Calculated properties

Within rev-vdW-DF2, a neutral Al vacancy (5-fold site) in SrMgAgAl2 (space group Imm2) (25-atom cell) is found to have a near-Fermi-level density of states (DOS, window half-width ≈ 0.4 eV) of 0.502 states/eV per atom.
Within r²SCAN+D3(BJ)-ATM, Sc2IrInO8 (space group Cmmm, no. 65) is found to have a near-Fermi-level density of states (DOS, window half-width ≈ 0.4 eV) of 0.408 states/eV per atom.
Within rSCAN, Co2Zn2SnSi (space group Amm2, no. 38) is found to have a near-Fermi-level density of states (DOS, window half-width ≈ 0.4 eV) of 0.563 states/eV per atom.
Ca substituting for Au in Nb3Au2 (space group I4/mmm) (1 in 10) was studied in DFT (PBEsol), where its near-Fermi-level density of states (DOS, window half-width ≈ 0.4 eV) equals 0.663 states/eV per atom.
Within r²SCAN+SOC, a substitutional tin impurity at the antimony site (next to 1 Au, 2 Pt and 1 Sb) in Pt3AuSb8 (space group R-3, no. 148) (1/16 substitution) is found to have a near-Fermi-level density of states (DOS, window half-width ≈ 0.4 eV) of 0.238 states/eV per atom.
A substitutional gold impurity at the palladium site (site 3 of 4) in HfPd9Zn2 (space group P4/mmm, no. 123) (1/18 substitution) was studied in DFT (PBEsol), where its near-Fermi-level density of states (DOS, window half-width ≈ 0.4 eV) equals 0.748 states/eV per atom.
A substitutional iodine impurity at the tellurium site in SnMoSe3Te (space group P3m1, no. 156) (1/4 substitution) was studied in HSEsol, where its near-Fermi-level density of states (DOS, window half-width ≈ 0.4 eV) equals 0.232 states/eV per atom.
Ti substituting for V in V2W (space group I4/mmm) (1 in 18) was studied in DFT (PBEsol), where its near-Fermi-level density of states (DOS, window half-width ≈ 0.4 eV) equals 1.184 states/eV per atom.